DFT results

formula; symmetry; case; functional; total spin moment ms of the cell [Bohr magnetons]; maximum local spin moment [Bohr magnetons]
BaLaAuTe3 (barium lanthanum gold telluride); Cmcm, orthorhombic; neutral antisite lanthanum on the gold sublattice, 36-atom supercell; LC-ωPBE; 2; 0.603